When the point defect Ta_i in α-aluminium oxide (M_tot = 0 μ_B at q = +3, M_tot = 1 μ_B at q = +2, metastable state at q = +2) is calculated with HISS (remark: one charge is never the lowest (negative U); it has rearranged away from the named sites; from an extrapolated curve; such barriers missed their lab check, and real ones can be far lower), the ΔEb for electron capture, q = +3 (classical, from potential energy curves along the configuration coordinate) is 1.10 eV.

We ran HSE06 hybrid DFT on Fe on La's site in hexagonal La2O3 (space group P-3m1) (net spin 5 μB at charge 0 and 4 μB at charge -1) (remark: the carrier changes its orbital on the way; one vibration describes it poorly; the host also self-traps holes; such barriers missed their lab check, and real ones can be far lower) and found that its ΔEb for hole capture, q = -1 (classical, from potential energy curves along the configuration coordinate) is 0.87 eV and its activation barrier for capture of a hole at charge -1, Marcus model is 0.38 eV.

We ran HSE06 hybrid DFT on the point defect N_O in polar orthorhombic hafnium dioxide (space group Pca21, orthorhombic) (O site, CN = 3 (Hf), d_avg = 2.10 Å, M = 0 μB (q = +3), 1 μB (q = +2)) (remark: it has rearranged away from the named sites; a lower electronic state was found; the carrier changes its orbital on the way; one vibration describes it poorly; from an extrapolated curve; such barriers missed their lab check, and real ones can be far lower) and found that its ΔEb for electron capture, q = +3 (classical, from potential energy curves along the configuration coordinate) is 0.00 eV.

We ran r2SCAN meta-GGA on Rh on Hf's site in HfZrO4 (space group Pc) (net spin 1 μB at charge 0 and 0 μB at charge -1) (remark: such barriers missed their lab check, and real ones can be far lower) and found that its ΔEb for electron capture, q = 0 (classical, from potential energy curves along the configuration coordinate) is 1.50 eV and its Marcus barrier for electron capture in charge state 0 is 1.53 eV.